Simulation summary

| Compound | Symmetry | Functional | Remark | Formation energy [eV/atom] |
|---|---|---|---|---|
| InGa3AsSb3 | R3m, rhombohedral | PET-OMat-S (machine-learned potential) | - | -0.1 |
| BaSrO4 | Cmmm | r²SCAN | - | -2.1 |
| Ti6TaAlC4 | P-6m2, hexagonal | PET-MAD-S 1.6 (machine-learned potential) | - | -0.8 |
| Ag2ZrP2 | P-3m1, trigonal | LDA | - | -0.5 |
| IrCo2Al2Ga | I4/mmm, tetragonal | r²SCAN | - | -0.6 |
| LaTi2MgC | P4/mmm, tetragonal | PBEsol | - | 0.0 |
| SrCuBiS3 | Cmcm, orthorhombic | HSE06 | - | -1.0 |
| Hf6VMoSi4 | C2/m, monoclinic | WC | doubtful: it includes the strain energy of another functional's geometry | -0.5 |
| AuIrS2 | R-3m, rhombohedral | optB88-vdW | - | -0.5 |
| Cd2CuZnO4 | P-42m, tetragonal | MS-B86bl | - | -0.8 |
| Cs4Au2HCl | P2/m, monoclinic | HSE06 | - | -0.7 |
| MnCoAl | P4/nmm, tetragonal | MACE-MPA-0 (machine-learned potential) | - | -0.3 |
| InAl4P2As3 | R3m, rhombohedral | PBEsol | - | -0.4 |
| Pb4SSe3 | P4/mmm, tetragonal | r²SCAN | - | -0.7 |
| WRh7 | Fm-3m, cubic | PBEsol | - | -0.1 |
| CsAuAlF6 | C2, monoclinic | r²SCAN | - | -2.7 |